Calculated properties

We ran transition-state theory on optB88-vdW//r²SCAN+rVV10 on MoO2Cl2 adsorbed on a full inhibitor layer of benzotriazole (bound by benzotriazole → C6H5N3*; 2.0 per nm²), less one molecule per cell, on clean molybdenum (110) surface (at a gas pressure of 10 Pa, in a 1.54 nm² simulation cell) (remark: not checked against measurements; with estimated vibrations) and found that its log10 of the fractional coverage of physisorbed or chemisorbed intact molecules in equilibrium with the gas at 400 °C, not counting reactions is 0.0.

When an In atom (neighbours O at 2.08, 2.13, 2.16, 2.20 and 2.23 Å; nearest metal In at 3.08 Å; 4.96 Å from the defect) at an O vacancy holding one H (charge 0; as H on metal; the missing O was bonded to 3 In; nearest metals In at 2.1 Å, In at 2.5 Å, In at 2.5 Å, In at 3.3 Å and In at 3.6 Å) in glassy In₂O₃ is calculated with LAK on r²SCAN geometries (remark: not checked against measurements; a learned potential made the glass; it may ionize in a larger cell; the isotropic part lacks core polarization; this form is never the stable one in HSE06), the a_iso(¹¹⁵In) is 86.0 MHz, the ¹¹⁵In A-tensor principal value (smallest by absolute value) is 82.0 MHz, the ¹¹⁵In A-tensor principal value (middle by absolute value) is 83.0 MHz and the A_max(¹¹⁵In) (hyperfine principal value of largest magnitude) is 92.0 MHz.

We ran DFT (PBEsol) on w-AlN with 6.25% Si and 2.08% compensating vacancies on the cation sublattice ((0001) film, +1% biaxial strain, one Al₄₄Si₃N₄₈ SQS) (remark: not checked against measurements) and found that its longitudinal bulk acoustic wave velocity along the c axis, open circuit is 10.47 km/s.

We ran DFT (r2SCAN) on vacancy-mediated As diffusion on the Si sublattice in diamond cubic silicon (path: the lowest for long-range travel, charge 0) (remark: a rival form or path lies close; this method missed its lab check) and found that its lowest principal value of the migration dipole tensor, P_saddle − ⟨P_ground⟩ with the ground state averaged over its orientations (positive when it dilates the lattice) is -19.6 eV, its ΔP2 (ΔP1 ≤ ΔP2 ≤ ΔP3), principal values of the saddle-point elastic dipole minus the orientation-averaged ground-state dipole, positive = expansive is -2.1 eV and its ΔP_max, largest principal elastic dipole of the transition state after subtracting the orientation-averaged ground-state dipole (positive for dilatation of the crystal) is 2.9 eV.